r2SCAN+U predicts that YMo16O44 (P1) has a bulk modulus K of 35 GPa.

r²SCAN predicts that HfTi2Ni9 (P63/mmc, no. 194) has a bulk modulus K of 208 GPa.